{"formula": "VWO4", "sg": "No. 109", "case": "double counting: following, bands: r2scan, kelvin: 600, wavelength: 633", "xc": "r2SCAN+DMFT at 600 K with no U on the anions, paramagnetic, at long wavelengths", "zero-frequency electronic refractive index n(0) within DMFT": 2.89}
{"formula": "Cr2O3", "sg": "Pbcn", "case": "double counting: following, bands: r2scan, kelvin: 600, wavelength: 633", "lab value": "Cr2O3 (R-3c): refractive index = 2.5 (at 589.3 nm, 293 K)", "xc": "r2SCAN+DMFT at 600 K with no U on the anions, paramagnetic, at long wavelengths", "zero-frequency electronic refractive index n(0) within DMFT": 2.55}
{"formula": "NiGe(BO3)2", "sg": "No. 148", "xc": "r2SCAN+DMFT at 600 K with no U on the anions, paramagnetic, at long wavelengths", "zero-frequency electronic refractive index n(0) within DMFT": 1.87}
{"formula": "Nb2VO4", "sg": "Pnnm", "case": "double counting: following, bands: r2scan, kelvin: 600, wavelength: 633", "xc": "r2SCAN+DMFT at 600 K with no U on the anions, paramagnetic, at long wavelengths", "zero-frequency electronic refractive index n(0) within DMFT": 3.04}